Simulation summary

V₃MoSe₈ (C2/m), -2.4% biaxial strain in the (001) plane
functional: LDA
magnetization M: 0.19 Bohr magnetons per atom

NiPd₃FeMn₃ (Imm2), -3% uniaxial strain along [100]
functional: GGA-PBE
remark: not the ground state
magnetization M: 2.00 Bohr magnetons per atom

SnMnIn₂Te₄ (I4̄2m), -1.6% biaxial strain in the (001) plane
functional: GGA-PBEsol
magnetization M: 0.00 Bohr magnetons per atom

Mn₃Rb₅O₆ (I4̄2d)
functional: r²SCAN
magnetization M: 1.00 Bohr magnetons per atom

cobalt aluminide (R3̄m), spins alternating (0001) planes
functional: LDA
magnetization M: 0.00 Bohr magnetons per atom

Ni₂Ca (Fd3̄m), on the lattice of CaPd2
functional: LDA
magnetization M: 0.08 Bohr magnetons per atom

CoAgCu2 (Pmm2), -0.8% uniaxial strain along [001]
functional: GGA-PBEsol
magnetization M: 0.39 Bohr magnetons per atom

Fe₂LaB₂ (Fddd)
functional: GGA-PBE
magnetization M: 0.01 Bohr magnetons per atom